Computed values

[HSE06 on r2SCAN geometries] amorphous 2:3:1 indium-gallium-zinc oxide, O atom (bonded to 2 In and 1 Ga; 2.71 Å from the defect) at an O vacancy holding one H (charge +1; as H on metal; the missing O was bonded to 1 In, 2 Ga and 1 Zn; nearest metals Ga at 1.8 Å, Zn at 2.2 Å, In at 2.4 Å, Ga at 3.1 Å and Zn at 3.5 Å) (remark: such values missed their lab check; a learned potential made the glass; includes a lasting rearrangement of the glass): ¹⁷O quadrupole coupling constant (C_Q) = 5.24 MHz
[HSE06 on r2SCAN geometries] amorphous 1:2:1 indium-gallium-zinc oxide, O atom (bonded to 2 Ga and 1 Zn; 3.07 Å from the defect) at interstitial H (charge -1; as a hydroxyl; nearest metals Ga at 2.4 Å, Ga at 2.5 Å, In at 3.1 Å, Ga at 3.3 Å and Ga at 3.3 Å) (remark: such values missed their lab check; a learned potential made the glass; metals trap two of the electrons, and in HSE06 such forms are almost never as stable as charge +1; includes a lasting rearrangement of the glass): ¹⁷O quadrupole coupling constant (C_Q) = 4.63 MHz